Ge2Ni3SiTi3 in P-62m | r2SCAN meta-GGA | heat of formation -0.73 eV atom⁻¹
As7BrCuPS7 in P2_1/c | MACE-MPA-0+D3(BJ) (machine-learned potential) | heat of formation -0.22 eV atom⁻¹
Ge2Nb2PdPt in Pmc2_1 | HSE06 hybrid DFT | heat of formation -0.67 eV atom⁻¹
Ag3Co4Ni in Cmmm | DFT (PBEsol) | heat of formation 0.41 eV atom⁻¹
Cu2MgPtSc4 in R-3m | PET-OMat-S (machine-learned potential) | heat of formation -0.46 eV atom⁻¹
Pd3AuBi2Sb6 in R-3 | OFR2 (remark: doubtful: it includes the strain energy of another functional's geometry) | heat of formation -0.25 eV atom⁻¹
Ge3SSe3Sn in Pm | DFT (PBEsol) | heat of formation -0.30 eV atom⁻¹
Ta3Ir2PdGaAl2 in Amm2 | DFT (PBEsol) | heat of formation -0.56 eV atom⁻¹
InGa2AlSe6 in C2/c | MACE-MPA-0+D3(BJ) (machine-learned potential) | heat of formation -0.60 eV atom⁻¹
Ge2HfTa2 in P4/mbm | r²SCAN+SOC (remark: doubtful: it includes the strain energy of another functional's geometry) | heat of formation -0.47 eV atom⁻¹
ScCoNiGe2 in I-4m2 | DFT (PBEsol) | heat of formation -0.60 eV atom⁻¹
K2SiH6 in P-3m1 | r2SCAN meta-GGA | heat of formation -0.23 eV atom⁻¹
ordered Sb2Te0.5Se2.5 in Cm | r²SCAN+rVV10 (remark: doubtful: it includes the strain energy of another functional's geometry) | heat of formation -0.26 eV atom⁻¹
F6MgMnRb2 in P4/mmm | DFT (PBEsol) (remark: not the ground state) | heat of formation -2.91 eV atom⁻¹
BMg2Pd2Pt4 in I4/mmm | PET-OMat-S (machine-learned potential) | heat of formation -0.68 eV atom⁻¹
AgIn2Sc3 in P4/mmm | HSE06 hybrid DFT (remark: doubtful: it includes the strain energy of another functional's geometry) | heat of formation -0.44 eV atom⁻¹
SrAg4 in I4/mmm | PET-OMAD-S (machine-learned potential) | heat of formation -0.10 eV atom⁻¹
AgB2CuSe4 in I-4 | WC (remark: doubtful: it includes the strain energy of another functional's geometry) | heat of formation -0.07 eV atom⁻¹
CInTiV in P6_3mc | OFR2 (remark: doubtful: it includes the strain energy of another functional's geometry) | heat of formation -0.62 eV atom⁻¹
TaWN2 in Pc | RPA@r²SCAN | heat of formation -0.67 eV atom⁻¹
Mg4Zn3O7 in I4/mmm | AM05 (remark: doubtful: it includes the strain energy of another functional's geometry) | heat of formation -2.05 eV atom⁻¹
GeSi5W3 in I4mm | r²SCAN+SOC (remark: doubtful: it includes the strain energy of another functional's geometry) | heat of formation -0.20 eV atom⁻¹
AlMo4Nb8Ta3 in Pm-3m | MS1 (remark: doubtful: it includes the strain energy of another functional's geometry) | heat of formation -0.08 eV atom⁻¹
InNi6PdSbSn3 in Pmm2 | r²SCAN+rVV10 (remark: doubtful: it includes the strain energy of another functional's geometry) | heat of formation -0.20 eV atom⁻¹